Simulation summary

According to r2SCAN meta-GGA, the Sc-Ta-Al compound Sc$_{3}$TaAl$_{8}$ [R3m] has an average interband dielectric loss factor ε″ over the 800–2500 nm band of 40.